DFT results

Ge8SSe3Te4 [R-3m, No. 166] by r²SCAN -> density 5.849 g/cm³, mean distance to the nearest neighbour 2.845 Å, lattice constant a 8.191 Å, lattice constant c 19.94 Å, mean distance from the Ge site to its 6 nearest neighbours 2.892 Å